According to DFT (r2SCAN), the (101) surface of Y5GaAl4 [P4/mmm] (10.5 Å film) has a N(E) within ~0.2 eV of E_F of 0.582 states/eV per atom.